First-principles data

[RPBE on r²SCAN geometries] hexagonal WC (space group #187), Ge in solid solution, rich limits set by the pure elements or spontaneous vacancies, ignoring other compounds (remark: the same calculation in r2SCAN missed its lab check): equilibrium activation energy of diffusion by W vacancies, from its most stable site (W-rich) = 9.71 eV, equilibrium activation energy of diffusion by C vacancies, from its most stable site (W-rich) = 5.28 eV, equilibrium activation energy of diffusion by W vacancies, from its most stable site (C-rich) = 8.49 eV, equilibrium activation energy of diffusion by C vacancies, from its most stable site (C-rich) = 5.68 eV